DFT results

| formula | symmetry | functional | remark | net spin moment [μ_B/atom] |
|---|---|---|---|---|
| Li4 Mo5 N12 V3 | P321 | r2SCAN meta-GGA | the magnetic order is undecided | 0.06 |
| Cr1 Ir1 Ni2 | I4/mmm | r2SCAN meta-GGA | the magnetic order is undecided | 0.68 |
| Au4ZrO4 | C2 | r2SCAN meta-GGA | - | 0.00 |
| InGaO | Pmma | r2SCAN meta-GGA | - | 0.00 |
| NiGa3O3 | P321 | r2SCAN meta-GGA | the magnetic order is undecided | 0.01 |
| ordered PtSe0.5S0.5 | P-4m2 | HSE06 hybrid DFT | - | 0.00 |
| La2 O9 Tc3 | I23 | HSE06 hybrid DFT | - | 0.00 |
| Te3 W2 | P-1 | r2SCAN+rVV10 | - | 0.00 |
| TiW3Mn4 | P-4m2 | r2SCAN meta-GGA | - | 0.00 |
| Ba1 N4 Ti2 Zn1 | P6_122 | r2SCAN meta-GGA | - | 0.00 |
| Sn3O5Te | Pca21 | r2SCAN+rVV10 | - | 0.00 |
| As2 Be1 Mn6 Nb6 Si3 | P-6 | r2SCAN meta-GGA | - | 0.00 |